Within r²SCAN, BaMg3Ga2 (C2/m) is found to have a density of states within about 0.4 eV of the Fermi level of 0.435 states/eV per atom.
Neutral antisite Fe on the Pt sublattice (FePt) (site 4 of 4) in tetragonal Zr2FePt9 (No. 123) (24-atom cell) was studied in r²SCAN (remark: not the ground state), where its density of states within about 0.4 eV of the Fermi level equals 0.387 states/eV per atom, its spin polarisation near the Fermi level equals -33.12 %, its net spin moment of the cell equals 12.79 μB and its largest spin moment on one atom equals 3.583 μB.
Within HISS, a neutral Y vacancy (VY) in tetragonal Y2Pt9Ag (No. 123) (24-atom cell) is found to have a density of states within about 0.4 eV of the Fermi level of 0.638 states/eV per atom.
A neutral Pd vacancy in UPdSn (P63/mmc) (36-atom cell) was studied in LDA, where its density of states within about 0.4 eV of the Fermi level equals 1.705 states/eV per atom, its spin polarisation near the Fermi level equals 45.73 %, its net spin moment of the cell equals 30.48 μB and its largest spin moment on one atom equals 1.998 μB.